DFT results

Q: What does PBEsol ΔSCF on r2SCAN geometries give for a Ti_Al-Sc_Al pair in w-AlN (charge +1, atom: Ti with 4 N at 1.90 to 1.94 Å, part of the defect) (remark: such values missed their lab check, which had only other elements)?
A: The Ti 2p core-level shift with respect to Ti_Al in the +1 charge state is -0.08 eV.

Q: What does PBEsol ΔSCF on r2SCAN geometries give for a Cᵢ-Ti_Si pair in 4H-SiC (space group P6₃mc) (4H polytype, charge -2, on the Si site with 4 C at 1.88 to 1.89 Å and the C site with 4 Si at 1.88 to 1.90 Å, atom: Ti with 5 C at 1.96 to 2.07 Å, part of the defect) (remark: such values missed their lab check, which had only other elements)?
A: The Ti 2p core-level shift with respect to Ti_Si in the 0 charge state is -1.86 eV.